DFT results

rev-vdW-DF2 run on reaction Rh(MeCp)(chd)* + O* → Rh(cyclo[C(CH2)CHCHCHCH])(chd)* + OH* on Rh(211) precovered with 7.9 O per nm², 1.78 nm² cell, chd: 1,3-cyclohexadiene (remark: the layer rearranges into a higher form than its reference, and a lower one may exist) finished: C-H distance in the transition state (breaking bond) = 1.34 Å, H-O distance in the transition state (forming bond) = 1.40 Å, magnitude of the transition state's imaginary frequency (rigid slab) = 1401 cm-1, net Bader charge on the adsorbate in the transition state = -0.21 e, zero-point correction to the forward barrier = -0.15 eV